At the DFT-PBEsol level, substitutional bismuth in bct In (1/32 substitution) shows an energy of substitution of 0.08 eV.
At the DFT-r2SCAN level, Co3Fe [R-3m] shows a magnetic moment of 2.06 Bohr magnetons per atom.
At the DFT-r2SCAN level, Au3BaO6Sr2 [C2/m] shows an enthalpy of formation of -1.50 eV atom⁻¹.
At the MACE-MPA-0 (machine-learned potential) level, BiNbO4 [I41/a] shows an enthalpy of formation of -2.23 eV atom⁻¹.
In experiments on undoped MgS4Y2 (monoclinic), the band gap is 2.38 eV. According to DFT (LDA), neutral interstitial sulfur in MgS4Y2 [Cmc21] (supercell of 42 atoms) has a computed width of the largest electronic gap close to E_F of 1.327 eV and a computed electronic gap between occupied and empty levels of 1.327 eV.
According to DFT-PBEsol, pyroxene CaGe2O6Zn(001) (10.5 Å slab) has a computed direct band gap of 2.625 eV.
At the r2SCAN+rVV10 level, lithium substituting for silicon (next to 4 Hf and 4 Si) in HfSi2 [C2/c] (1/20 substitution) shows a density of states within about 0.4 eV of the Fermi energy of 0.209 states/eV per atom.
At the DFT-PBEsol level, AlMg3Pd4 [Im-3m] shows a density of states within about 0.4 eV of the Fermi energy of 0.390 states/eV per atom, a maximum phonon frequency at Γ (simulation cell) of 314.3 cm-1 and a ΔH_mix relative to PdAl (Pm-3m) and PdMg (Pm-3m) of -14.43 meV/atom.
At the DFT-PBEsol level, AlCoNiTa [F-43m] shows an enthalpy of formation of -0.44 eV atom⁻¹.
According to DFT-PBEsol, As2LaPd7 [I4/mmm] (remark: without LO-TO splitting) has a highest phonon wavenumber at q = 0 (without LO–TO splitting) of 217 cm-1.
According to DFT-PBEsol, sulfur substituting for oxygen in InNi2O4 [I41/amd] (1/16 substitution) has a unit-cell edge length a of 6.033 Å, a c-axis length of 8.583 Å, an average of the 4 shortest interatomic distances from the doping site of 2.229 Å and a volumetric strain based on volume per atom of 3.350 %.
According to DFT-PBEsol, a 2D form of S8TaZr3 [R-3m] (number of layers: 2) has a computed band gap of 0.00 eV.
According to r2SCAN+rVV10, Ga substituting for Al (next to 12 Al) in Cu2Al5 [R-3m] (1 in 35) has an energy of substitution of 0.17 eV.
At the DFT-PBEsol level, ThCr2Si2-type Fe2Ge2Tb(100) [I4/mmm] (4.0 Å slab) shows a density of states within about 0.2 eV of the Fermi energy of 1.653 states/eV per atom, an electron spin polarization in an energy window around E_F of -69.38 % and a largest on-site spin moment of 5.727 Bohr magnetons.
At the r2SCAN+rVV10 level, Ag2InSr2(100) [C2/c] (10.3 Å slab) shows a density of states within about 0.2 eV of the Fermi energy of 0.575 states/eV per atom.
At the PET-MAD-S 1.6 (machine-learned potential) level, In2Ir2La(100) [I4/mmm] (6.4 Å slab) shows a surface energy σ of 1.28 J m-2.
At the DFT-HSE06 level, AgBa4Mg3(110) [P4/mmm] (14.8 Å slab) shows a computed band gap of 0.00 eV.
According to DFT-HSE06, indium substituting for molybdenum in majindeite (Mg2Mo3O8) (1/6 substitution) has a computed width of the largest electronic gap close to E_F of 0.800 eV and a computed electronic gap between occupied and empty levels of 0.000 eV.
According to DFT-PBEsol, ordered Cd0.25Zn0.75Se0.5Te0.5 [Cm] has an enthalpy of formation of -0.50 eV atom⁻¹.
At the DFT-HSE06 level, SrCu3O4 [Cmmm] (remark: doubtful) shows a computed band gap of 2.65 eV.
According to PET-OMat-S (machine-learned potential), Sc4SbS4 [C2/m] has a G_H of 40.03 GPa, a VRH-averaged elastic modulus E of 99.59 GPa, a maximum phonon frequency at Γ (simulation cell) of 315.8 cm-1, a VRH Poisson's ratio of 0.244, an aggregate compressional wave velocity V_P of 5.709 km/s and an aggregate shear-wave velocity V_S of 3.322 km/s.
According to SevenNet-0 (machine-learned potential), Ba2Ni2Rh(11-20) [R-3m] (4.2 Å slab) has a surface energy σ of 0.69 J m-2.
According to DFT (LDA), Cu2PuSi2(100) [I4/mmm] (5.9 Å slab) (remark: not the ground state; doubtful: it includes the strain energy of another functional's geometry) has a surface energy σ of 1.98 J m-2.
According to DFT-r2SCAN, CdLi2S4Si [I-4] has a CBM effective mass of 0.38 mₑ.